DFT results

cubic NaCaP in #216 was studied in MS2, where its optical absorption threshold at 10 per micron equals 2.526 eV, its power reflection coefficient at 589 nm equals 23.12 %, its 589 nm refractive index equals 2.852, its imaginary refractive index (589 nm) equals 0.004, its 193 nm refractive index equals 1.146 and its imaginary refractive index (193 nm) equals 1.660.

NaLiGe2Cl6 in R3 was studied in MACE-MPA-0 (machine-learned potential), where its ΔEf equals -1.33 eV atom⁻¹.